DFT results

We ran ωB97M-V/SMD//B3LYP-D4 on aqueous-phase scission of the germanium–oxygen bond in Ge(OGeH<sub>3</sub>)(OH)<sub>2</sub>-OGeH<sub>3</sub> (a molecular model for GeO<sub>2</sub>) by the OH⁻ ion (plus 3 explicit H2O, etchant conc. 1 M, proceeding associatively) (remark: this method missed its lab check) and found that its Gibbs free energy barrier at 25 °C (largest rise from the reactants or any preceding minimum) is 38.4 kJ/mol and its base-10 logarithm of the per-bond Eyring rate in s⁻¹ at 25 °C and an etchant concentration of 1 mol L⁻¹ is 6.1.
When fluorine in an interstitial position in low quartz (silica) (spin-polarized, total moment 1 μB at charge state 0 and 0 μB at charge state -1) is calculated with r2SCAN meta-GGA (remark: such barriers missed their lab check, and real ones can be far lower), the ΔE<sub>b</sub> for electron capture, q = 0 (classical, from potential energy curves along the configuration coordinate) is 2.07 eV.
We ran HSE06 (partly with r²SCAN force constants) + T-matrix and Boltzmann transport on a substitutional germanium impurity at the tellurium site in zincblende zinc telluride (charge state -2, free-carrier scattering neglected, defect concentration 1 × 10²⁰ cm⁻³) (remark: the same calculation in r2SCAN missed its lab check on dopants that give free carriers; the defect's scattering is probably a little low; the change in the bonds probably reaches beyond the atoms calculated) and found that its κ<sub>ph</sub> at room temperature for a 20 nm phonon-boundary scattering length is 2.52 W/m-K, its κ<sub>ph</sub> at room temperature for a 100 nm phonon-boundary scattering length is 5.18 W/m-K and its κ<sub>ph</sub> at room temperature for a 1000 nm phonon-boundary scattering length is 10.2 W/m-K.
We ran DFT (PBEsol) on the rock-salt phase of AlN containing 6.25 at.% Ca (cation basis) with a compensating N-site vacancy fraction of 2.08% (relaxed lattice parameters and positions (zero stress), one Al<sub>45</sub>Ca<sub>3</sub>N<sub>47</sub> SQS, no configurational averaging) (remark: the same calculation in r2SCAN+rVV10 missed its lab check) and found that its energy relative to the wurtzite-type (B4) structure is 194.6 meV per formula unit.
When the reaction B2H6(g) → BH3* + BH3(g) (dissociative adsorption) at the two atoms of one dimer (bare Ge and bare Ge) on otherwise H-covered Ge(001)-2×1 at ε∥ = +1.5% (surface supercell of 2.64 nm²) is calculated with RPBE//r²SCAN+rVV10 (remark: not checked against measurements), the adsorption energy before reaction, E(adsorbed) − E(separated) is 0.14 eV, the energy of reaction between isolated reactants and isolated products is 1.34 eV and the best-site reaction energy including product desorption, from separated reactants to separated products (best of the sites found) is 0.98 eV.
When the reaction Ti(NMe2)4 → Ti(NMe2)3* + NMe2* (dissociative adsorption) on bare Re(0001) (1.05 nm² cell) is calculated with r²SCAN+rVV10, the TS bond length of the Ti–N bond that is cleaved is 2.52 angstrom and the ν<sub>i</sub>(TS), lower bound is 184 1/cm.
When the F-decorated Σ7(321)/[-111] STGB in fcc-Cu (sitting substitutionally on Cu positions, solute excess counted as 1.05 solute atoms per nm²) is calculated with r²SCAN + Landauer transport (remark: this method missed its lab check on pure metals' clean boundaries; may not be converged), the segregation-induced change in GB specific resistance is 0.087 fΩ m², the AR is 0.243 fΩ m², the average electron reflection coefficient is 21.8 % and the Landauer G/A is 0.8951 ×10¹⁵ S/m².
We ran PBE0-D3(BJ) on r²SCAN+rVV10 geometries on the reaction Hf-O + H2S → Hf-SH + H-O of one molecule with one Hf-O bond in amorphous-phase HfO<sub>2</sub> (attack at Hf 6-fold coordinated by O, leaving O 3-fold coordinated by Hf at 106° and 147° to the reacting bond, one 2.08 Å bond chosen for low TS and product energies) (remark: barely checked against measurements; a learned potential made the glass; other bonds change too; probably about 0.2 eV too low, to judge by coupled cluster on molecules; the search is unsure in glasses with a metal; the highest of 2 saddles; the attacked bond doesn't fully break; a higher saddle may lie on the way) and found that its ΔE‡ (relative to the separated gas molecule and glass) is 1.22 eV and its barrier to reaction from the molecule's energetically most favourable state beside the bond is 1.07 eV.
When the gas-phase DEA pathway from AsH<sub>2</sub>(NiPr<sub>2</sub>) to the fragment anion NiPr<sub>2</sub>⁻ and its neutral counterpart AsH<sub>2</sub> is calculated with r²SCAN-D4//ωB97X-D3(BJ) (remark: not checked against measurements), the thermodynamic threshold energy at 0 K is 1.25 eV.
We ran HSE06-D3(BJ)//r²SCAN+rVV10 on the etch step (*Si)2(*SiH)Si• + IF5(g) → (*Si)2(*SiH)SiF + IF4(g) (the dangling bond taking F from IF5) on (100) silicon with a 2×1 dimer reconstruction and every dimer atom singly H-terminated (in-plane cell area of 1.18 nm²) (remark: this method missed its lab check on barriers; other bonds change too; semilocal DFT tends to lower or remove radicals' barriers) and found that its reverse activation energy relative to the adsorbed products is 3.14 eV and its overall energy barrier (largest increase from any state to a subsequent one, including desorption) is 1.54 eV.
We ran ωB97M(2) with measured sublimation enthalpies on the reaction WF6(g) + 3 chd(g) → W(s) + 3 C6H6(g) + 6 HF(g) (chd: 1,3-cyclohexadiene) (remark: the same calculation in ωB97M-V missed its lab check) and found that its heat of reaction at 298 K (ΔH) is 1.45 eV.
When CH3 adsorbed on Si-terminated tetragonal MoSi2(112) precovered with 2.4 (CH3)3CN per nm² (1.65 nm² cell) is calculated with RPBE//rev-vdW-DF2 (remark: the same calculation in rev-vdW-DF2 missed its lab check on clean surfaces; the clean surface's cell may differ in width), the ΔΔE_ads vs. clean surface (positive = weaker binding) is 0.66 eV.